Computed values

- Ti2AsH (Cmcm), (130) surface: DFT-r2SCAN surface energy 1.2 J/m²
- lithium bismuth niobium oxide (Li2BiNbO6) (R3), (01-15) face: DFT-r2SCAN surface energy 1.0 J/m²
- CoZn3 (Pm-3m), (211) surface: r2SCAN+rVV10 surface energy 1.6 J/m²
- SrThSbS(001) surface (P4/nmm): r2SCAN+rVV10 surface energy 0.6 J/m²
- Mn5SiB2(112) surface (I4/mcm): DFT-r2SCAN surface energy 2.2 J/m²
- W4Co15 intermetallic (P63/m), (10-10) face: DFT-r2SCAN surface energy 2.7 J/m²
- stannite Cu2HgSiTe4(103) surface: DFT-r2SCAN surface energy 0.4 J/m²
- tantalum carbide (Ta4C3) (R3m), (10-11) face: DFT-r2SCAN surface energy 2.7 J/m²
- Pt7IrO15F(0001) surface (P32): DFT-r2SCAN surface energy 1.4 J/m²
- rhombohedral gallium(III) fluoride(10-10) surface: r2SCAN+rVV10 surface energy 1.1 J/m²
- Cs2Ni5Al2O6(AsO4)2 (P-1), (001) surface: r2SCAN+U+rVV10 surface energy 0.2 J/m²
- Zr2Fe3Ni intermetallic (Pmma), (011) face: DFT-r2SCAN surface energy 2.2 J/m²
- cesium molybdenum rhenium oxide (CsMoReO7) (Cmc21), (150) face: r2SCAN+U+rVV10 (remark: perhaps lowered by a distortion) surface energy 0.3 J/m²
- Cr2VBO6(021) surface (Pnma): DFT-r2SCAN surface energy 1.8 J/m²
- scandium gallium sulfide (ScGaS3) (P31c), (10-10) face: r2SCAN+rVV10 surface energy 0.9 J/m²
- tungsten cadmium arsenide (WCd7As16) (I222), (101) face: r2SCAN+rVV10 (remark: may be polar) surface energy 0.6 J/m²
- tin niobium oxide (SnNbO4) (Cm), (100) face: DFT-r2SCAN (remark: perhaps lowered by a distortion) surface energy 0.7 J/m²
- terbium iron nickel silicide (Tb2Fe2NiSi5) (Ibam), (021) face: DFT-r2SCAN surface energy 1.6 J/m²
- Al3SbP2(101) surface (P-4m2): r2SCAN+rVV10 (remark: may be polar) surface energy 1.1 J/m²
- Pd4AgHg3 intermetallic (Cmmm), (101) face: DFT-r2SCAN surface energy 1.0 J/m²
- Mg15AlTe8Se8 (R3m), (01-12) surface: DFT-r2SCAN surface energy 0.4 J/m²
- thallium thorium telluride (Tl2ThTe3) (C2/m), (001) face: r2SCAN+rVV10 surface energy 0.3 J/m²
- Rb2ZnSiH6(0001) surface (R-3m): DFT-r2SCAN surface energy 0.1 J/m²
- rubidium vanadium selenide (Rb2VSe3) (Cmcm), (112) face: r2SCAN+rVV10 surface energy 0.3 J/m²